With r2SCAN, we obtain for a neutral vacancy on the Li sublattice (V_Li) (6-fold site) in rhombohedral RuLi4H6 in R-3c, No. 167 (44-atom cell) (remark: doubtful) a maximum host-atom displacement Δr_max of 0.167 Å.
With HSE06, we obtain for the (001) face of monoclinic Al2V5 in C2/m, No. 12 (19.9 Å film) a workfunction of 3.51 eV.
Calculations on the (010) face of monoclinic NiScLaS3 in P2_1/m, No. 11 (9.3 Å film) with HSE06 yield a calculated band gap of 0.25 eV.
Calculations on tetragonal Zr2Si2TeSe in P4mm, No. 99 with OFR2 yield a calculated band gap of 0.00 eV.
With rVV10, we obtain for monoclinic ordered W0.4Mo0.6S2 in Cm, No. 8 a formation enthalpy of -0.94 eV atom⁻¹.
Calculations on the (010) face of monoclinic Al2InP2As in Cm, No. 8 (6.0 Å film) with MVS yield a calculated band gap of 1.07 eV.
With r2SCAN, we obtain for monoclinic GaInAl4N2As4 in Cm, No. 8 a mass per unit volume of 4.490 g/cm³, a mean nearest-neighbour (NN) spacing of 2.168 Å, a unit-cell parameter a of 19.68 Å, a b of 3.740 Å, a lattice parameter c of 6.594 Å and a conventional-cell β of 109.1 °.
With rVV10, we obtain for a two-dimensional structure of trigonal HfP2O6F2 in P-3m1, No. 164 (3 layers) an energy of cleavage of 0.30 J m-2.
With r2SCAN, we obtain for the (100) face of orthorhombic AlInSr3Si2 in Imm2, No. 44 (8.5 Å film) a surface energy per unit area of 0.91 J m-2.
With r2SCAN, we obtain for Y substituting for Ru in B2 RuAl in Pm-3m (1 in 16) a density of states within about 0.4 eV of the Fermi energy of 0.714 states/eV per atom.
With HSEsol, we obtain for Sc8ZrN6 in R-3 a density of states within about 0.4 eV of the Fermi energy of 0.270 states/eV per atom.
Calculations on the (001) face of B1 CrN (6.1 Å film) with r2SCAN (remark: not the ground state) yield a surface energy per unit area of 1.62 J m-2.